Computed values

[r²SCAN+rVV10] adsorbate-free Ru (0001) facet, C atom (in C3H9Si; bonded to 3 H and Si) of the adsorbed product of the step SiMe3(NMe2) → SiMe3* + NMe2*, θ = 0.99 nm⁻² (remark: the product may have lower forms): shortest C–H bond = 1.09 Å, longest C-H bond distance = 1.10 Å, bond length d(C-Si) = 1.89 Å, vertical offset Δz from the highest non-H atom of the pre-adsorption surface = 3.4 Å
[r²SCAN+rVV10] adsorbate-free Cu (110) facet, C atom (in C2H5; bonded to 2 H and C, and to 2 Cu of the surface) of the adsorbed product of the step ZnEt2 → ZnEt* + Et*, θ = 0.93 nm⁻² (remark: the product may have lower forms): shortest C–H bond = 1.10 Å, longest C-H bond distance = 1.11 Å, length of the C–C bond = 1.53 Å, shortest C–Cu_surf bond distance = 2.06 Å, C-Cu bond length to surface (max) = 2.13 Å, vertical offset Δz from the highest non-H atom of the pre-adsorption surface = 1.8 Å